First-principles data

Calculations on orthorhombic HoIrGe (space group Pnma) with DFT (r2SCAN) yield a bulk modulus of 150 GPa.
With DFT (r2SCAN), we obtain for tetragonal Ag$_{5}$ScF$_{8}$ (space group I-4) a bulk modulus of 82 GPa.
Calculations on calcite-type NiCO$_{3}$ with r²SCAN+U yield a bulk modulus of 146 GPa. When it is measured, the bulk modulus is 131 GPa.
With r²SCAN+rVV10, we obtain for Ba6Se5 (space group C2/m) a bulk modulus of 32 GPa.
Calculations on orthorhombic Sr$_{4}$ZnGa$_{3}$ (space group Imm2) with DFT (r2SCAN) yield a bulk modulus of 29 GPa.
With DFT (r2SCAN), we obtain for tetragonal Ti$_{2}$CrIr (space group P4/mmm) a bulk modulus of 187 GPa.
With DFT (r2SCAN), we obtain for KBPO4F (space group Cc) a bulk modulus of 41 GPa.
With DFT (r2SCAN), we obtain for monoclinic Co$_{4}$B$_{3}$ (space group C2/c) a bulk modulus of 261 GPa.
With r²SCAN+U, we obtain for orthorhombic Fe$_{2}$PtO$_{6}$ (space group Pnnm) a bulk modulus of 120 GPa.
Calculations on CuMnSnSe4 (space group Imma) with DFT (r2SCAN) yield a bulk modulus of 67 GPa.
With r²SCAN+U, we obtain for Ba4Mo3O10 (space group C2/m) a bulk modulus of 146 GPa.
With DFT (r2SCAN), we obtain for tetragonal W$_{2}$CrRh$_{9}$ (space group P4/mmm) a bulk modulus of 273 GPa.
With r²SCAN+rVV10, we obtain for rhombohedral Ba$_{4}$Se$_{3}$S (space group R-3m) a bulk modulus of 42 GPa.
With DFT (r2SCAN), we obtain for tetragonal CaZn$_{2}$Al$_{2}$ (space group I4/mmm) a bulk modulus of 69 GPa.
Calculations on hexagonal ZrPdZn (space group P6$_{3}$/mmc) with DFT (r2SCAN) yield a bulk modulus of 135 GPa.
With DFT (r2SCAN), we obtain for HfTi2Zn3 (space group P-3m1) a bulk modulus of 124 GPa.